DFT results

Al5Sb3O3 (space group Pmm2, no. 25) by r2SCAN => E_f -1.21 eV/atom
MoNbO4 (space group P-421m, no. 113) by CHGNet 0.3.0 (machine-learned potential) (remark: doubtful: it relaxed to a cell whose proportions differ from the given one's by over 8%) => lowest zone-centre optic mode frequency (negative when imaginary) 51.90 cm-1
RbCuS (space group I4/mmm, no. 139) by LDA => electron effective mass m* 0.49 m_0
VW2TiSi8 (space group P4/mmm, no. 123) by r2SCAN => phonon resistivity ρ_ph perpendicular to c at T = 300 K 15.75 μΩ cm, c-axis electron-phonon resistivity at 300 K 43.02 μΩ cm, λ_e-ph 0.279, mean free path of electrons at 300 K 10.57 nm